{"formula": "IrBa6O2 (010)", "sg": "C2/m", "case": "6.5 Å film", "xc": "DFT-HSE06", "density of electronic states g(E) within roughly 0.2 eV on either side of the Fermi level [states/eV per atom]": 0.511}